Calculated properties

crystal & space group & theory & remark & ΔH$_{mix}$ relative to In$_3$Ga$_5$C$_6$ (Pm) and Tl$_5$In$_3$C$_6$ (Pm) [meV per atom] \\
\hline
monoclinic ordered Tl$_2$In$_{1.5}$Ga$_{0.5}$C$_3$ & Pm & OFR2 & doubtful: it includes the strain energy of another functional's geometry & 24.90 \\